Calculations on W(s) formation from WO2Cl2(g) and 3 H2(g) with 2 HCl(g) and 2 H2O(g) as by-products with rev-vdW-DF2 (remark: this method missed its lab check, putting depositions too far uphill) yield an electronic reaction energy of 0.78 eV, a reaction free energy with each gas at 1 bar (200 °C) of 1.00 eV, a reaction free energy with each gas at 1 bar (300 °C) of 0.97 eV and a reaction free energy with each gas at 1 bar (400 °C) of 0.95 eV. With rev-vdW-DF2, we obtain for the reaction NiCp2(g) + 10 H2O2(g) → Ni(s) + 10 CO2(g) + 15 H2(g) (remark: this method missed its lab check, putting depositions too far uphill) an electronic reaction energy of -27.48 eV, a reaction free energy with each gas at 1 bar (200 °C) of -37.89 eV, a reaction free energy with each gas at 1 bar (300 °C) of -39.49 eV and a reaction free energy with each gas at 1 bar (400 °C) of -41.10 eV. With optB88-vdW//rev-vdW-DF2, we obtain for the reaction MoH2Cp2(g) + 2/3 H2(g) → Mo(s) + 10/3 CH3CCH(g) (remark: this method missed its lab check, putting depositions too far uphill) an electronic reaction energy of 4.12 eV, a reaction free energy with each gas at 1 bar (200 °C) of 2.30 eV, a reaction free energy with each gas at 1 bar (300 °C) of 1.91 eV and a reaction free energy with each gas at 1 bar (400 °C) of 1.53 eV. Calculations on the reaction of gaseous ZrI4 with 4/3 Si3H8(g) to give solid ZrSi2, 2 SiI2(g) and 16/3 H2(g) with optB88-vdW//rev-vdW-DF2 (remark: this method missed its lab check, putting depositions too far uphill) yield an electronic reaction energy of 2.70 eV, a reaction free energy with each gas at 1 bar (200 °C) of -0.22 eV, a reaction free energy with each gas at 1 bar (300 °C) of -0.76 eV and a reaction free energy with each gas at 1 bar (400 °C) of -1.31 eV. With rev-vdW-DF2, we obtain for the reaction Ti(C6H6)2(g) → TiC(s) + 8 C(s) + 3 CH4(g) (remark: this method missed its lab check, putting depositions too far uphill) an electronic reaction energy of -5.61 eV, a reaction free energy with each gas at 1 bar (200 °C) of -6.75 eV, a reaction free energy with each gas at 1 bar (300 °C) of -6.97 eV and a reaction free energy with each gas at 1 bar (400 °C) of -7.17 eV. Calculations on the reaction TiCpCl3(g) + 7/2 SiH4(g) → TiSi2(s) + 3/2 SiCl2(g) + 5/2 C2H2(g) + 7 H2(g) with RPBE//rev-vdW-DF2 (remark: this method missed its lab check, putting depositions too far uphill) yield an electronic reaction energy of 7.56 eV, a reaction free energy with each gas at 1 bar (200 °C) of 2.94 eV, a reaction free energy with each gas at 1 bar (300 °C) of 2.09 eV and a reaction free energy with each gas at 1 bar (400 °C) of 1.22 eV. With optB88-vdW//rev-vdW-DF2, we obtain for the reaction Cu(hfac)2(g) + 2 Al(CH3CH(CH2)CH3)3(g) → CuAl2(s) + 4/7 Hhfac(g) + 6/7 CF2CCHCCF(g) + 6 CH3C(CH2)CH3(g) + 20/7 CO(g) + 6 HF(g) (Hhfac: hexafluoroacetylacetone (enol), hfac: hexafluoroacetylacetonate) (remark: this method missed its lab check, putting depositions too far uphill) an electronic reaction energy of 7.68 eV, a reaction free energy with each gas at 1 bar (200 °C) of -3.45 eV, a reaction free energy with each gas at 1 bar (300 °C) of -5.58 eV and a reaction free energy with each gas at 1 bar (400 °C) of -7.70 eV. Calculations on the reaction Ir(hfac)(CO)2(g) + 1/4 CH3OH(g) → Ir(s) + Hhfac(g) + 9/4 CO(g) (Hhfac: hexafluoroacetylacetone (enol), hfac: hexafluoroacetylacetonate) with RPBE//rev-vdW-DF2 (remark: this method missed its lab check, putting depositions too far uphill) yield an electronic reaction energy of 1.54 eV, a reaction free energy with each gas at 1 bar (200 °C) of -0.07 eV, a reaction free energy with each gas at 1 bar (300 °C) of -0.38 eV and a reaction free energy with each gas at 1 bar (400 °C) of -0.68 eV. Calculations on the reaction Ti(N(CH3)2)3Cp(g) + 6 H2(g) → Ti(s) + 3 HCN(g) + 8 CH4(g) with rev-vdW-DF2 (remark: this method missed its lab check, putting depositions too far uphill) yield an electronic reaction energy of 0.27 eV, a reaction free energy with each gas at 1 bar (200 °C) of -2.75 eV, a reaction free energy with each gas at 1 bar (300 °C) of -3.45 eV and a reaction free energy with each gas at 1 bar (400 °C) of -4.13 eV. With RPBE//rev-vdW-DF2, we obtain for the reaction MoF6(g) + 3/2 H2(g) + NH3(g) → MoN(s) + 6 HF(g) (remark: this method missed its lab check, putting depositions too far uphill) an electronic reaction energy of 1.50 eV, a reaction free energy with each gas at 1 bar (200 °C) of -0.13 eV, a reaction free energy with each gas at 1 bar (300 °C) of -0.48 eV and a reaction free energy with each gas at 1 bar (400 °C) of -0.83 eV. Calculations on the reaction ScCp2Cl(g) + SiH3CH3(g) → ScSi(s) + 29/14 CpH(g) + 9/14 CH4(g) + HCl(g) with RPBE//rev-vdW-DF2 (remark: this method missed its lab check, putting depositions too far uphill) yield an electronic reaction energy of 2.38 eV, a reaction free energy with each gas at 1 bar (200 °C) of 1.35 eV, a reaction free energy with each gas at 1 bar (300 °C) of 1.13 eV and a reaction free energy with each gas at 1 bar (400 °C) of 0.92 eV. With RPBE//rev-vdW-DF2, we obtain for the reaction 1/2 [CoCl2]2(g) + 22/3 SiH2Cl2(g) → CoSi2(s) + 2/3 SiCl4(g) + 14/3 SiHCl3(g) + 5 H2(g) (remark: this method missed its lab check, putting depositions too far uphill) an electronic reaction energy of -3.04 eV, a reaction free energy with each gas at 1 bar (200 °C) of -3.83 eV, a reaction free energy with each gas at 1 bar (300 °C) of -3.95 eV and a reaction free energy with each gas at 1 bar (400 °C) of -4.09 eV. Calculations on the reaction Hf(CH3)2Cp2(g) + SiCl4(g) + 9 H2(g) → HfSi(s) + 9/2 C2H4(g) + 3 CH4(g) + 4 HCl(g) with RPBE//rev-vdW-DF2 (remark: this method missed its lab check, putting depositions too far uphill) yield an electronic reaction energy of -0.58 eV, a reaction free energy with each gas at 1 bar (200 °C) of -0.87 eV, a reaction free energy with each gas at 1 bar (300 °C) of -1.13 eV and a reaction free energy with each gas at 1 bar (400 °C) of -1.36 eV. With r2SCAN+rVV10//rev-vdW-DF2, we obtain for the reaction 5 MoCl4(g) + 29/3 SiH3CH3(g) → Mo5Si3(s) + 20/3 SiCl3CH3(g) + 13 H2(g) + 3 CH4(g) (remark: this method missed its lab check, putting depositions too far uphill) an electronic reaction energy of -18.78 eV, a reaction free energy with each gas at 1 bar (200 °C) of -21.52 eV, a reaction free energy with each gas at 1 bar (300 °C) of -22.05 eV and a reaction free energy with each gas at 1 bar (400 °C) of -22.60 eV. Calculations on the reaction Pt(CH3)2(CO)2(g) → Pt(s) + 3/2 C(s) + CO2(g) + 3/2 CH4(g) with RPBE//rev-vdW-DF2 (remark: this method missed its lab check, putting depositions too far uphill) yield an electronic reaction energy of -2.19 eV, a reaction free energy with each gas at 1 bar (200 °C) of -2.73 eV, a reaction free energy with each gas at 1 bar (300 °C) of -2.84 eV and a reaction free energy with each gas at 1 bar (400 °C) of -2.94 eV. Calculations on the reaction MoO2Br2(g) + 3 SiCl4(g) + 8 H2(g) → MoSi2(s) + SiBr2(g) + 12 HCl(g) + 2 H2O(g) with r2SCAN+rVV10//rev-vdW-DF2 (remark: this method missed its lab check, putting depositions too far uphill) yield an electronic reaction energy of 8.65 eV, a reaction free energy with each gas at 1 bar (200 °C) of 6.38 eV, a reaction free energy with each gas at 1 bar (300 °C) of 5.83 eV and a reaction free energy with each gas at 1 bar (400 °C) of 5.30 eV. Calculations on the reaction Ni(CO)4(g) + Al(CH3)3(g) → NiAl(s) + 3/2 C2H6(g) + 4 CO(g) with rev-vdW-DF2 (remark: this method missed its lab check, putting depositions too far uphill) yield an electronic reaction energy of 0.59 eV, a reaction free energy with each gas at 1 bar (200 °C) of -1.39 eV, a reaction free energy with each gas at 1 bar (300 °C) of -1.79 eV and a reaction free energy with each gas at 1 bar (400 °C) of -2.18 eV. With rev-vdW-DF2, we obtain for the reaction Pt(CH3)3Cp(g) + 73/8 O2(g) → Pt(s) + 8 CO2(g) + 19/4 H2(g) + 9/4 H2O(g) (remark: this method missed its lab check, putting depositions too far uphill) an electronic reaction energy of -37.74 eV, a reaction free energy with each gas at 1 bar (200 °C) of -40.69 eV, a reaction free energy with each gas at 1 bar (300 °C) of -41.19 eV and a reaction free energy with each gas at 1 bar (400 °C) of -41.70 eV. With rev-vdW-DF2, we obtain for the reaction Ni(iPr-amd)2(g) + 2 SiH4(g) → NiSi2(s) + 2 CH3CH(CH3)NCHCH3(g) + 2 CH3CN(g) + C2H4(g) + 5 H2(g) (iPr-amd: N,N'-diisopropylacetamidinate) (remark: this method missed its lab check, putting depositions too far uphill) an electronic reaction energy of 1.78 eV, a reaction free energy with each gas at 1 bar (200 °C) of -3.88 eV, a reaction free energy with each gas at 1 bar (300 °C) of -4.90 eV and a reaction free energy with each gas at 1 bar (400 °C) of -5.93 eV. Calculations on the reaction Ru(EtCp)2(g) + 5/6 [AlH(CH3)2]3(g) → RuAl(s) + 3/2 AlH2(CH3)(g) + 2 cyclo[C(CHCH3)CHCHCHCH](g) + 7/4 C2H4(g) + 5/2 H2(g) with r2SCAN+rVV10//rev-vdW-DF2 (remark: this method missed its lab check, putting depositions too far uphill) yield an electronic reaction energy of 6.17 eV, a reaction free energy with each gas at 1 bar (200 °C) of 1.37 eV, a reaction free energy with each gas at 1 bar (300 °C) of 0.54 eV and a reaction free energy with each gas at 1 bar (400 °C) of -0.30 eV. Calculations on the reaction 13/6 [AlCl3]2(g) + ZrI4(g) + 13/2 H2(g) → ZrAl3(s) + 4/3 AlI3(g) + 13 HCl(g) with rev-vdW-DF2 (remark: this method missed its lab check, putting depositions too far uphill) yield an electronic reaction energy of 15.22 eV, a reaction free energy with each gas at 1 bar (200 °C) of 11.84 eV, a reaction free energy with each gas at 1 bar (300 °C) of 11.15 eV and a reaction free energy with each gas at 1 bar (400 °C) of 10.48 eV. Calculations on the reaction Rh(acac)(cod)(g) + BH3(g) → Rh(s) + BH2OC(CH3)(CHC(CH3)(O))(g) + 19/20 CHCCHCHCCH(g) + 23/10 CH4(g) (acac: acetylacetonate, cod: 1,5-cyclooctadiene) with r2SCAN+rVV10//rev-vdW-DF2 (remark: this method missed its lab check, putting depositions too far uphill) yield an electronic reaction energy of 1.07 eV, a reaction free energy with each gas at 1 bar (200 °C) of -1.19 eV, a reaction free energy with each gas at 1 bar (300 °C) of -1.62 eV and a reaction free energy with each gas at 1 bar (400 °C) of -2.05 eV. Calculations on the reaction Ni(EtCp)2(g) + 1/2 Si2Cl6(g) + 1/2 H2(g) → NiSi(s) + 2 cyclo[C(CHCH3)CHCHCHCH](g) + 3 HCl(g) with rev-vdW-DF2 (remark: this method missed its lab check, putting depositions too far uphill) yield an electronic reaction energy of 2.60 eV, a reaction free energy with each gas at 1 bar (200 °C) of 0.18 eV, a reaction free energy with each gas at 1 bar (300 °C) of -0.26 eV and a reaction free energy with each gas at 1 bar (400 °C) of -0.70 eV. Calculations on the reaction Co(tmeda)Cl2(g) + 2 HCOOH(g) → Co(s) + CH3N(CH3)CHCHN(CH3)CH3(g) + 2 CO2(g) + 2 H2(g) + 2 HCl(g) (tmeda: tetramethylethylenediamine) with RPBE//rev-vdW-DF2 (remark: this method missed its lab check, putting depositions too far uphill) yield an electronic reaction energy of 1.15 eV, a reaction free energy with each gas at 1 bar (200 °C) of -1.95 eV, a reaction free energy with each gas at 1 bar (300 °C) of -2.46 eV and a reaction free energy with each gas at 1 bar (400 °C) of -2.97 eV. Calculations on the reaction Ru(acac)2(CO)2(g) + 11 CH3CH2OH(g) → Ru(s) + 11 CH3CHO(g) + 6 C2H4(g) + 6 H2O(g) (acac: acetylacetonate) with r2SCAN+rVV10//rev-vdW-DF2 (remark: this method missed its lab check, putting depositions too far uphill) yield an electronic reaction energy of 10.81 eV, a reaction free energy with each gas at 1 bar (200 °C) of 0.86 eV, a reaction free energy with each gas at 1 bar (300 °C) of -0.91 eV and a reaction free energy with each gas at 1 bar (400 °C) of -2.66 eV. With rev-vdW-DF2, we obtain for the reaction Ir(EtCp)(cod)(g) + AlH3(N(CH3)3)(g) → IrAl(s) + cyclo[C(CHCH3)CHCHCHCH](g) + N(CH3)3(g) + 4 C2H4(g) (cod: 1,5-cyclooctadiene) (remark: this method missed its lab check, putting depositions too far uphill) an electronic reaction energy of 0.47 eV, a reaction free energy with each gas at 1 bar (200 °C) of -3.05 eV, a reaction free energy with each gas at 1 bar (300 °C) of -3.76 eV and a reaction free energy with each gas at 1 bar (400 °C) of -4.46 eV. Calculations on the reaction Cu(hfac)2(g) + 21/8 O2(g) → Cu(s) + 5/2 CF4(g) + 7/4 CO2(g) + 23/4 CO(g) + 2 HF(g) (hfac: hexafluoroacetylacetonate) with r2SCAN+rVV10//rev-vdW-DF2 (remark: this method missed its lab check, putting depositions too far uphill) yield an electronic reaction energy of -6.92 eV, a reaction free energy with each gas at 1 bar (200 °C) of -13.67 eV, a reaction free energy with each gas at 1 bar (300 °C) of -14.95 eV and a reaction free energy with each gas at 1 bar (400 °C) of -16.23 eV. Calculations on the reaction 3 Ni(tmeda)Cl2(g) + 1/2 [AlCl3]2(g) + 9/2 H2(g) → Ni3Al(s) + 3 tmeda(g) + 9 HCl(g) (tmeda: tetramethylethylenediamine) with RPBE//rev-vdW-DF2 (remark: this method missed its lab check, putting depositions too far uphill) yield an electronic reaction energy of 2.64 eV, a reaction free energy with each gas at 1 bar (200 °C) of -1.06 eV, a reaction free energy with each gas at 1 bar (300 °C) of -1.76 eV and a reaction free energy with each gas at 1 bar (400 °C) of -2.46 eV. Calculations on the reaction of gaseous HfBr4 with 4/3 Si3H8(g) to give solid HfSi2, 2 SiBr2(g) and 16/3 H2(g) with rev-vdW-DF2 (remark: this method missed its lab check, putting depositions too far uphill) yield an electronic reaction energy of 2.74 eV, a reaction free energy with each gas at 1 bar (200 °C) of -0.17 eV, a reaction free energy with each gas at 1 bar (300 °C) of -0.71 eV and a reaction free energy with each gas at 1 bar (400 °C) of -1.26 eV. With RPBE//rev-vdW-DF2, we obtain for the overall deposition reaction Ti(C6H6)2(g) + 9 AlH(CH3)2(g) → Al3Ti(s) + 6 Al(CH3)3(g) + 2 C6H6(g) + 9/2 H2(g) (remark: this method missed its lab check, putting depositions too far uphill) an electronic reaction energy of -5.72 eV, a reaction free energy with each gas at 1 bar (200 °C) of -6.05 eV, a reaction free energy with each gas at 1 bar (300 °C) of -6.17 eV and a reaction free energy with each gas at 1 bar (400 °C) of -6.28 eV. Calculations on the reaction 2 [AlH(CH3)2]2(g) + 1/3 [CuI]3(g) → CuAl(s) + 2 Al(CH3)3(g) + Al(CH3)2I(g) + 2 H2(g) with optB88-vdW//rev-vdW-DF2 (remark: this method missed its lab check, putting depositions too far uphill) yield an electronic reaction energy of 0.13 eV, a reaction free energy with each gas at 1 bar (200 °C) of -1.79 eV, a reaction free energy with each gas at 1 bar (300 °C) of -2.15 eV and a reaction free energy with each gas at 1 bar (400 °C) of -2.52 eV. With r2SCAN+rVV10//rev-vdW-DF2, we obtain for the overall reaction 5 Ti(CH3)Cl3(g) + 21 SiH3Cl(g) → Ti5Si3(s) + 18 SiH2Cl2(g) + 11 H2(g) + 5 CH4(g) (remark: this method missed its lab check, putting depositions too far uphill) an electronic reaction energy of -4.77 eV, a reaction free energy with each gas at 1 bar (200 °C) of -7.67 eV, a reaction free energy with each gas at 1 bar (300 °C) of -8.31 eV and a reaction free energy with each gas at 1 bar (400 °C) of -8.95 eV.